| Compound | Space group | Case | Functional | m*$_{cond}$ (electrons, HSE06 bands) [mₑ] |
|---|---|---|---|---|
| MgCdZn2Te4 | I-42m | carriers: electrons | a thermal average over PBEsol's bands (fitted to HSE06's, with spin-orbit coupling) | 0.145 |
| GaAs (gallium(III) arsenide) | - | - | a thermal average over PBEsol's bands (fitted to HSE06's) | 0.069 |
| Ag2S | Cmcm | - | a thermal average over PBEsol's bands (fitted to HSE06's) | 0.548 |
| MgCd4S5 | I-4 | - | a thermal average over PBEsol's bands (fitted to HSE06's) | 0.213 |